Q: What does HISS give for interstitial-type O defect near the boundary of non-crystalline SiO2 on non-crystalline InGaZnO4 (5.7 Å from interface 1 on the amorphous InGaZnO4 side, bonds to 1 In, 1 O, 1 Zn in charge state +2 and to 2 Ga, 1 In, 1 Zn in charge state -2) (remark: one site in one model; a metastable level in HSE06; the defect moves or rebonds away from this site; its depth differs with its charge; the same calculation in HSE06 missed its lab check)?
A: The (+1/0) charge transition level above the VBM of amorphous InGaZnO4 is 1.57 eV.